At the RPBE//rev-vdW-DF2 level, the reaction NiCp(NO)* → Ni(cyclo[CCHCHCHCH])(NO)* + H* on Al-terminated NiAl(100) (remark: it probably has a faster way to split) shows an Ea,app (from the gas-phase reactant) of -0.94 eV.
At the r2SCAN+rVV10//rev-vdW-DF2 level, the reaction Rh(acac)(cod)* → Rh(cyclo[CH2CH2CHCHCH2CHCHCH])(acac)* + H* on Rh(211) precovered with 7.3 CO per nm² (1.78 nm² cell, acac: acetylacetonate, cod: 1,5-cyclooctadiene) (remark: the same calculation in rev-vdW-DF2 missed its lab check on clean surfaces' barriers; any barrier to entering the layer is left out; the slab's lower magnetic state isn't used) shows an Ea,app (from the gas-phase reactant) of -1.39 eV.
At the RPBE//rev-vdW-DF2 level, the reaction Ti(N(CH₃)₂)4* → Ti(N(CH₃)₂)3* + N(CH₃)₂* on Si-terminated C54-TiSi₂(111) precovered with 13.2 H per nm² (supercell area of 1.82 nm²) (remark: the layer has a lower arrangement that the search missed; the surface itself rearranges; counts from the reactant's rearranged layer; the top may be too high, as its layer is in a higher form than the reactant's; the search may have missed a lower arrangement of the layer; may include a further rebuilding of the surface; any barrier to entering the layer is left out) shows an Ea,app (from the gas-phase reactant) of 2.71 eV.
According to rev-vdW-DF2, HI* dissociation to H* + I* on Si-terminated tetragonal MoSi₂(112) at a preadsorbed I density of 6.5 nm⁻² (supercell area of 1.24 nm²) (remark: this method missed its lab check on clean surfaces' barriers; the layer has a lower arrangement that the search missed; the surface itself rearranges) has an Ea,app (from the gas-phase reactant) of 0.03 eV and a ΔETS relative to the clean surface (gas-phase reference for both) of 0.31 eV.